Calculated properties

hP12-WB2 [P63/mmc], Au substituting for W, 6.25% Au | rMS-RPBEl | DOS near E_F (about ±0.4 eV): 0.263 states/eV per atom
ScPtPdIn [F-43m] | v2-sregTM | DOS near E_F (about ±0.4 eV): 0.491 states/eV per atom
Mo5V3N8 [P-3m1], As dopant on a N site (As_N) (next to 3 Mo and 3 V), substitution level 1/16 | HSE06 | DOS near E_F (about ±0.4 eV): 0.346 states/eV per atom
PtY5S4 [I4/mmm] | BEEF-vdW | DOS near E_F (about ±0.4 eV): 0.515 states/eV per atom
W4C3 [R-3m], neutral W self-interstitial (W_i), 28-atom supercell | r²SCAN+rVV10 | DOS near E_F (about ±0.4 eV): 0.426 states/eV per atom
Ni2InSn [Pmm2], Co substituting for Ni (site 1 of 4), 1 in 12 | PBEsol | DOS near E_F (about ±0.4 eV): 0.525 states/eV per atom
Al4TeS3 [Pm-3m] | r2SCAN | DOS near E_F (about ±0.4 eV): 0.323 states/eV per atom
In2Ru [P4/mmm], neutral Ru antisite on the In site (Ru_In), 24-atom supercell | PBEsol | DOS near E_F (about ±0.4 eV): 0.625 states/eV per atom
Ag9Mg2Sr [R-3m] | r2SCAN | DOS near E_F (about ±0.4 eV): 0.315 states/eV per atom
HgCs2F5 [P4/mmm], neutral F vacancy defect (v_F) (5-fold site), 32-atom supercell | LDA | DOS near E_F (about ±0.4 eV): 0.387 states/eV per atom
BaNiRuGe2 [I-4m2], neutral Ge-on-Ni antisite, 25-atom cell | r²SCAN+rVV10 | DOS near E_F (about ±0.4 eV): 0.505 states/eV per atom
Cu3AsS4 [I-42m] | mBEEF | DOS near E_F (about ±0.4 eV): 0.178 states/eV per atom
AuFe4Ta [F-43m], neutral Ta vacancy defect (v_Ta), 24-atom supercell | r2SCAN | DOS near E_F (about ±0.4 eV): 0.635 states/eV per atom | spin polarization near E_F: -35.56 % | net magnetic moment of the simulation cell (spin only): 37.43 μ_B | largest local magnetic moment (spin contribution): 2.625 μ_B
Al6Au3Co [P3m1], Cu dopant on an Au site (Cu_Au) (next to 7 Al), substitution level 1/12 | PBEsol | DOS near E_F (about ±0.4 eV): 0.239 states/eV per atom
Nb3VRu4 [P4/mmm] | TM | DOS near E_F (about ±0.4 eV): 0.916 states/eV per atom
Ru2B3 [P63/mmc], Ga dopant on a B site (Ga_B) (3-fold site), 16.7% Ga-doped | r2SCAN | DOS near E_F (about ±0.4 eV): 0.271 states/eV per atom
Au6TiZr [C2/m] | OFR2 | DOS near E_F (about ±0.4 eV): 0.619 states/eV per atom
BaCu2Si [Pmmn], neutral Cu interstitial, 32-atom cell | HSE12s | DOS near E_F (about ±0.4 eV): 0.308 states/eV per atom
B2 GaCo, Mg dopant on a Ga site (Mg_Ga), substitution level 1/16 | r2SCAN | DOS near E_F (about ±0.4 eV): 0.519 states/eV per atom
Y2CoNi3As4 [C222], Sn substituting for As (site 3 of 3), 1 in 12 | r²SCAN+rVV10 | DOS near E_F (about ±0.4 eV): 0.348 states/eV per atom | spin polarization near E_F: 1.56 % | net magnetic moment of the simulation cell (spin only): 4.146 μ_B | largest local magnetic moment (spin contribution): 1.387 μ_B
half-Heusler NiTiSb, Co dopant on a Ni site (Co_Ni), substitution level 1/8 | TM | DOS near E_F (about ±0.4 eV): 1.103 states/eV per atom
MgLa2Rh3Ge4 [P-4m2], neutral Rh-on-Ge antisite (site 1 of 3), 30-atom cell | HISS | DOS near E_F (about ±0.4 eV): 0.460 states/eV per atom
Pt2YGe [P63/mmc], Al dopant on a Pt site (Al_Pt), substitution level 1/16 | rev-vdW-DF2 | DOS near E_F (about ±0.4 eV): 0.413 states/eV per atom
Co9NbTaTi [Amm2], neutral Co vacancy defect (v_Co) (next to 8 Co, 1 Nb, 1 Ta and 2 Ti), 24-atom supercell | r2SCAN | DOS near E_F (about ±0.4 eV): 1.043 states/eV per atom